First-principles data

vacancy-ordered double perovskite Cs2TeI6 | r2SCAN meta-GGA | volume per atom: 46.8 Å³/atom
Co2PtNiAlSi (I2_12_12_1), (100)-plane biaxial strain: -1.5%, cell clamped out of plane | r2SCAN meta-GGA | nearest-neighbor distance averaged over all atoms: 2.291 angstrom | shortest Al–neighbor distance in the first coordination shell: 2.313 angstrom | longest Al bond length in the first coordination shell: 2.418 angstrom